We ran ωB97X-D3(BJ) on an intermediate of the gas-phase ligand exchange WCl6 + AlI3 → WCl5I + AlClI2 (singlet, with both the old and the new bonds, off the path) and found that its d(W–Cl) for the bond broken by the reaction is 2.69 Å, its Mayer bond order of the reaction's scissile W–Cl bond is 0.50, its d(Al–I) for the bond broken by the reaction is 2.57 Å, its Mayer bond order of the reaction's scissile Al–I bond is 0.75, its W–I distance (bond formed in the reaction) is 2.89 Å and its bond order (Mayer) of the W–I bond formed on going from reactants to products is 0.72.
We ran ωB97X-D3(BJ) on the vapor-phase conversion of WCl5 to W(CH3CH(CH3)O)Cl4 by protonolysis with CH3CH(CH3)OH (byproduct HCl) and found that its length of the first reactant's tungsten–chlorine bond undergoing reaction is 2.30 Å, its Mayer's bond order for the reacting tungsten-chlorine bond in the first-listed reactant is 1.10, its first reactant's Hirshfeld charge on tungsten is 0.51 e, its H–O bond length (reacting bond, second reactant) is 0.96 Å and its BO_Mayer(H–O) of the reacting bond in reactant 2 is 0.98.
We ran ωB97X-D3(BJ) on TS(WCl5 + SiH2Cl2 → W(SiHCl2)Cl4 + HCl, gas-phase silylation) (reaction path with spin multiplicity 2) and found that its bond-breaking W···Cl distance is 2.52 Å, its breaking-bond W-Cl MBO is 0.62, its bond-breaking H···Si distance is 1.96 Å, its breaking-bond H-Si MBO is 0.19, its incipient W–Si bond distance is 2.67 Å and its MBO(W···Si) for the bond being formed is 0.68.
We ran ωB97X-D3(BJ) on the formation of WOCl3 and SiCl4 from WOCl4 and SiCl3 via gas-phase abstraction and found that its length of the first reactant's tungsten–chlorine bond undergoing reaction is 2.28 Å, its Mayer's bond order for the reacting tungsten-chlorine bond in the first-listed reactant is 1.10 and its first reactant's Hirshfeld charge on tungsten is 0.69 e.